DFT results

Q: What does r2SCAN give for Al3As2Sb (Imm2)?
A: The lowest optical phonon at the zone centre (negative if imaginary) is 81.54 cm⁻¹, the mean lattice thermal conductivity at 300 K is 48.89 W/(m K) and the mean lattice thermal conductivity at 300 K with a single isotope of each element is 50.01 W/(m K).

Q: What does PBEsol give for PbSi5C2 (Amm2)?
A: The lowest optical phonon at the zone centre (negative if imaginary) is 68.81 cm⁻¹.

Q: What does MACE-MPA-0 (machine-learned potential) give for Ga3AlPAs3 (R3m) (2 GPa)?
A: The lowest optical phonon at the zone centre (negative if imaginary) is 51.50 cm⁻¹.

Task: estimate the HSE12s result for Mg5Y (Cmmm) (+3.6% shear strain between [001] and [100]).
Answer: lowest optical phonon at the zone centre (negative if imaginary) 135.3 cm⁻¹

Task: estimate the r²SCAN+D3(BJ)-ATM result for rhombohedral BiAlO3 (+2.4% isotropic strain within the (11-20) plane).
Answer: lowest optical phonon at the zone centre (negative if imaginary) 62.03 cm⁻¹, mean electronic relative permittivity 5.275 and long-wavelength refractive index (mean over directions) 2.297

Q: What does LDA give for AgSn2 (R-3m)?
A: The lowest optical phonon at the zone centre (negative if imaginary) is 96.25 cm⁻¹.

Task: estimate the PBEsol result for SrMgAg5 (I-4m2) (uniaxial [001] strain of -1.5%).
Answer: lowest optical phonon at the zone centre (negative if imaginary) 68.22 cm⁻¹

Q: What does r2SCAN give for GeSn6C (P3m1) ((0001)-plane biaxial strain: +2.4%, cell clamped out of plane)?
A: The lowest optical phonon at the zone centre (negative if imaginary) is 31.07 cm⁻¹.

Q: What does vdW-DF3-opt2 give for TiOsCoGa (F-43m)?
A: The lowest optical phonon at the zone centre (negative if imaginary) is 208.9 cm⁻¹.

Task: estimate the SOGGA result for In2Ga3P4Sb (R3m) (+1.6% isotropic strain within the (0001) plane).
Answer: lowest optical phonon at the zone centre (negative if imaginary) 36.27 cm⁻¹

Task: estimate the SevenNet-l3i5 (machine-learned potential) result for CrCu3 (Pm-3m) (remark: not the ground state).
Answer: lowest optical phonon at the zone centre (negative if imaginary) 139.0 cm⁻¹

Q: What does PBEsol give for Hf2Bi (I4/mmm)?
A: The lowest optical phonon at the zone centre (negative if imaginary) is 50.24 cm⁻¹.

Q: What does SevenNet-l3i5 (machine-learned potential) give for ordered Na0.5Li0.5S (P-6m2)?
A: The lowest optical phonon at the zone centre (negative if imaginary) is 46.06 cm⁻¹.

Task: estimate the PBEsol result for Y4AsP2Se (P2/m).
Answer: lowest optical phonon at the zone centre (negative if imaginary) 102.1 cm⁻¹

Task: estimate the PBEsol result for MgZn2O3 (P3m1) (15 GPa).
Answer: lowest optical phonon at the zone centre (negative if imaginary) 59.11 cm⁻¹, mean lattice thermal conductivity at 300 K 24.64 W/(m K), lattice thermal conductivity across the c axis at 300 K 26.96 W/(m K), lattice thermal conductivity along the c axis at 300 K 20.01 W/(m K) and mean lattice thermal conductivity at 300 K with a single isotope of each element 26.07 W/(m K)

Task: estimate the PBEsol result for Cu3Al (I4/mmm) (constrained to the Co3Al lattice).
Answer: lowest optical phonon at the zone centre (negative if imaginary) 199.1 cm⁻¹

Q: What does HSE06 give for Nb2BP (P6_3/mmc)?
A: The lowest optical phonon at the zone centre (negative if imaginary) is 139.8 cm⁻¹.

Task: estimate the r2SCAN result for Pb2SnSeS2 (C2/c).
Answer: lowest optical phonon at the zone centre (negative if imaginary) -115.2 cm⁻¹

Q: What does r2SCAN give for Ba4SSe3 (Cmmm) (+2.4% biaxial strain in the (100) plane, other dimensions held)?
A: The lowest optical phonon at the zone centre (negative if imaginary) is 56.08 cm⁻¹, the mean electronic relative permittivity is 4.566 and the long-wavelength refractive index (mean over directions) is 2.137.

Task: estimate the r2SCAN result for strontium dialuminate (SrAl4O7) (C2/c) (uniaxial [010] strain of +1%).
Answer: lowest optical phonon at the zone centre (negative if imaginary) 100.2 cm⁻¹, mean electronic relative permittivity 2.657 and long-wavelength refractive index (mean over directions) 1.630
In experiments on unstrained SrAl4O7 (C2/c), the refractive index is 1.614 (at 589 nm, least principal value).

Q: What does SevenNet-0 (machine-learned potential) give for YZrZn2 (P4/mmm)?
A: The lowest optical phonon at the zone centre (negative if imaginary) is 90.17 cm⁻¹.

Task: estimate the r2SCAN result for CsRbHOCl (P1).
Answer: lowest optical phonon at the zone centre (negative if imaginary) 29.65 cm⁻¹

Q: What does r2SCAN give for WC-type zirconium monosulfide (+1% isotropic strain within the (10-10) plane)?
A: The lowest optical phonon at the zone centre (negative if imaginary) is 293.4 cm⁻¹.

Q: What does HSE06+D3 give for C2BiO3 (C2/m) ((100)-plane biaxial strain: -2.4%, cell clamped out of plane)?
A: The lowest optical phonon at the zone centre (negative if imaginary) is 43.26 cm⁻¹.

Q: What does PET-OMat-S (machine-learned potential) give for Mg2HgZn2S5 (R3m) (constrained to the Mg2HgZn2Se5 lattice)?
A: The lowest optical phonon at the zone centre (negative if imaginary) is 29.24 cm⁻¹.

Task: estimate the r2SCAN result for PbSnSSe (R3m).
Answer: lowest optical phonon at the zone centre (negative if imaginary) 35.26 cm⁻¹

Task: estimate the r2SCAN result for YbMn2Sb2 (P-3m1).
Answer: lowest optical phonon at the zone centre (negative if imaginary) 73.45 cm⁻¹

Task: estimate the r²SCAN+D3(BJ) result for Sr2GeN2F2 (P-3m1).
Answer: lowest optical phonon at the zone centre (negative if imaginary) 68.72 cm⁻¹, mean electronic relative permittivity 3.092 and long-wavelength refractive index (mean over directions) 1.758

Task: estimate the MACE-MPA-0 (machine-learned potential) result for RbLi2ScSb2 (P-3m1).
Answer: lowest optical phonon at the zone centre (negative if imaginary) 46.73 cm⁻¹

Q: What does r2SCAN give for Al3BP3As (Pmm2) (+1% isotropic strain within the (001) plane)?
A: The lowest optical phonon at the zone centre (negative if imaginary) is 103.2 cm⁻¹, the mean lattice thermal conductivity at 300 K is 30.54 W/(m K) and the mean lattice thermal conductivity at 300 K with a single isotope of each element is 30.64 W/(m K).

Task: estimate the HSE06 result for Ti2AgAl3 (P3m1).
Answer: lowest optical phonon at the zone centre (negative if imaginary) 58.79 cm⁻¹

Q: What does HSE06 give for In4AlPAs4 (Imm2) (+1% uniaxial strain along [100])?
A: The lowest optical phonon at the zone centre (negative if imaginary) is 48.65 cm⁻¹.